Simulation summary

Formula	Space group	Method	Remark	Magnetic moment [μB/atom]
spinel CuInSnS4	Imma, orthorhombic	r²SCAN+rVV10	-	0.0
NiTe	P42/m	r²SCAN+rVV10	-	0.0
ordered Hf0.5Zr0.5O2	P21/c, monoclinic	SCAN	-	0.0
ordered ZnPTe0.125SeS1.875	P1, triclinic	r²SCAN+D4	-	0.0
TiMo7(P2O7)8	P-1, triclinic	r²SCAN+U	-	0.2
Hf6PtC4	Cmcm, orthorhombic	r²SCAN	-	0.0
Mo3Mn3B8	Pmm2	r²SCAN	the magnetic order is undecided	0.0
BiMg32Nb15O72	P3, trigonal	r²SCAN	-	0.0
Ti3O5	C2/m, monoclinic	r²SCAN+rVV10	the magnetic order is undecided	0.0
Ag8BiGa7Se8S8	P1	r²SCANh	-	0.0
Mg5Ag4	P63/mcm, hexagonal	r²SCAN	-	0.0
TaIrTe4	Pmn21, orthorhombic	r²SCAN+rVV10	-	0.0
LaMgGa3	I-4m2	r²SCAN	-	0.0
NaAg2CuTe2	R3m, rhombohedral	r²SCAN	-	0.0
Tm2PdGe	P21/m, monoclinic	r²SCAN	4f moments left out	0.0
C5N4	R3c	r²SCAN+rVV10	-	0.0
CuHg2InS4	I-4, tetragonal	r²SCAN+rVV10	-	0.0
Mn7GeN2	P4/mmm, tetragonal	r²SCAN+rVV10	-	0.3
Ta11Al4	P42/mnm	r²SCAN	-	0.0
Rb2Mn2C12O12·2H2O	P21/c, monoclinic	r²SCAN	-	0.0
Ba2Mg6Si3	C2/m, monoclinic	r²SCAN	-	0.0
tetragonal perovskite KCrF3	-	r²SCAN+U	-	0.0
Cd24ZnBe7O32	Cm	HSE	-	0.0
InSb3Se6	R3m	HSE06+D3	-	0.0